First-principles data

Crystal  Symmetry  Case  Method  Remark  Result
CaNi2Fe(PO4)3  Imma  Ca migration by the vacancy mechanism, charge: 2, path: the easiest  r2SCAN+U on a learned potential's paths  -  barrier height for migration 0.90 eV
Ge  -  interstitial tantalum diffusion, 1+ charge state, unpaired electrons: 2  HSE06  -  barrier to long-range migration in three dimensions 1.13 eV
θ-Al<sub>2</sub>O<sub>3</sub>  -  migration of the C<sub>O</sub>–V<sub>O</sub> pair, neutral charge state  CCSD(T) embedded in RPA+  r2SCAN's barrier changed by +0.39 eV from the smaller supercell to the larger, so it may not be converged in the cell's size; r2SCAN's value in the smaller cell, where this and the later corrections are taken, differs from the larger cell's by 0.39 eV; this method missed its lab check  migration energy barrier in the [0 1 0] direction 3.48 eV
ScAlN<sub>2</sub>  Pmc2<sub>1</sub>, orthorhombic  interstitial nitrogen diffusion, path: the easiest  HSE06 on a learned potential's paths  -  barrier height for migration 1.36 eV
Si3N4  -  Mn migration by the interstitial mechanism, β-phase, charge +2, unpaired electrons: 5  HSE06  this method missed its lab check  migration energy barrier in the [0 0 1] direction 0.00 eV
3C-SiC  -  interstitial platinum diffusion, 2+ charge state  HSE06  -  barrier to long-range migration in three dimensions 2.10 eV
ordered zinc-blende SiGe  -  interstitial bromine diffusion, 1- charge state  RPA+ on r2SCAN's orbitals  r2SCAN's gap at that k-point is only 0.33 eV in one structure, and the RPA is unsure at small gaps; not checked against measurements  E<sub>mig</sub> for diffusion in three dimensions 1.30 eV
YF3  -  F migration by the vacancy mechanism, orthorhombic, charge +1  CCSD(T) embedded in RPA+  not checked against measurements  migration energy for a single jump over the shortest distance (2.51 Å) 0.12 eV
hexagonal perovskite Ba<sub>5</sub>Nb<sub>4</sub>O<sub>15</sub>  -  oxygen vacancy (V<sub>O</sub>) diffusion, ion charge: -2, path: the easiest  r2SCAN on a learned potential's paths  -  barrier height for migration 1.03 eV
monoclinic HfO<sub>2</sub>  -  interstitial cobalt diffusion, 2+ charge state, unpaired electrons: 1  HSE06  If the spin changes on the way, to 3 unpaired electrons, the barrier in r2SCAN could be as low as 3.10 eV; If the spin changes on the way, to 3 unpaired electrons, the barrier in HSE06 could be as low as 2.89 eV  energy barrier for migration along [1 0 1] 3.42 eV
Ba<sub>3</sub>Sc<sub>2</sub>O<sub>5</sub>S  P4/mmm, tetragonal  interstitial barium diffusion, ion charge: 2, path: the easiest  HSE06 on a learned potential's paths  -  barrier height for migration 0.18 eV
cubic antiperovskite Ba<sub>3</sub>SnO  -  interstitial oxygen diffusion, path: the easiest  r2SCAN+rVV10 on a learned potential's paths  -  barrier height for migration 0.70 eV